Q: What does HSE give for the (110) surface of Mg2ZnN2 (space group I4/mmm) (11.1 Å film)?
A: The surface formation energy is 0.62 J m⁻².

Q: What does GGA-PBEsol give for NbTaK2O6 (space group I4mm)?
A: The mixing energy relative to KNbO3 and KTaO3 in the P4mm structure is 1.904 meV/atom.

Q: What does r²SCAN give for the (10-10) surface of NiAs-type NbS (space group P6_3/mmc) (14.1 Å slab)?
A: The density of states N(E) averaged over approximately EF ± 0.2 eV is 0.615 states/eV per atom.

Task: estimate the LDA result for Nb(Hf) in HfScTe4 (space group P2/m) (sublattice concentration 1/4).
Answer: density of states N(E) averaged over approximately EF ± 0.4 eV 0.375 states/eV per atom

Q: What does r²SCAN+D3(BJ)-ATM give for Sr2GeO4 (space group P21/c)?
A: The calculated largest energy gap near the Fermi level is 4.462 eV and the calculated E_gap (HOMO-LUMO) is 4.462 eV.

Task: estimate the N12 result for Ti(Hf) (10-fold site) in Hf3Te2 (space group I4/mmm) (3.7% Ti substitution).
Answer: density of states N(E) averaged over approximately EF ± 0.4 eV 0.598 states/eV per atom

Q: What does optB88-vdW give for a neutral Ga vacancy (site 4 of 4) in Ga4Al4N7P (space group Pm) (32-atom cell) (remark: doubtful: the moment doesn't fit the electron count, so bands are partly filled on this k-mesh)?
A: The net magnetic moment of the simulation cell (spin only) is 1.5 μ_B and the highest spin magnetic moment among all atomic sites is 0.557 μ_B.

Task: estimate the HISS+SOC result for the (100) surface of GaCsH4 (space group Pnma) (9.9 Å slab) (remark: doubtful: the cells may differ in a second way, such as a distortion that only some of them made, so their differences needn't come from the stated change).
Answer: calculated energy band gap 6.29 eV